1. silver gallium disulfide (space group R-3m), +2.25% shear strain between [11-20] and [1-100]: PBEsol+D3 effective mass of electrons 0.31 m_e
2. W2Mo2SSe7 (space group P3m1): GFN1-xTB (tight binding) (remark: doubtful: it relaxed to a cell whose proportions differ from the given one's by over 8%) effective mass of electrons 0.99 m_e
3. Ca2 Cd1 P1 Sb1 (space group Cmc2$_1$): DFT-r2SCAN (remark: doubtful) effective mass of electrons 0.31 m_e
4. BaAuSeF (space group P4/nmm): DFT-HSE06 effective mass of electrons 0.32 m_e